Computed values

compound  case  method  remark  segregation energy from the same defect in bulk IrAl (negative if bound) [eV]
diffusion of the Al vacancy along the metastable form of the coincidence interface of IrAl(110) with O-terminated α-quartz SiO2(0001)  matched at 10:6 surface cells, rotated by 0°, SiO2 strained by 1.4% and -0.6%  DFT-r2SCAN  this method missed its lab check; an idealized interface; the clean interface may be only metastable  0.97
diffusion of the interstitial O along the Σ5 (310)[001] symmetric tilt grain boundary in CsCl-type IrAl  -  DFT-r2SCAN  not checked against measurements  -3.22